DFT results

We ran r²SCAN+rVV10 on Ta4GaTe6Se2 (space group Imm2) and found that its net magnetic moment μ is 0.08 Bohr magnetons per atom.